Simulation summary

LDA gives Cu2GaInO16W4 (C2, No. 5) (remark: doubtful: it includes the strain energy of another functional's geometry) a ΔH_mix relative to CuInW2O8 (C2/c) and CuGaW2O8 (C2/c) of 9.651 meV per atom. MS-PBEl gives CaPt2SrZn (Imm2, No. 44) an E_form of -0.7 eV/atom. PET-OMAD-S (machine-learned potential) gives Al2Ga3In3Sb8 (R3m, No. 160) an E_form of -0.1 eV/atom. SG4 gives AsCoTe (Pmn21, No. 31) a volume of 18 Å^3/atom.